Calculated properties

Crystal	Case	Theory	Computed widest gap near the Fermi level [eV]	Computed gap between filled and empty levels [eV]
CdCl2	freestanding sheet, under +0.8% of biaxial strain in its plane	HSEsol	5.377	5.377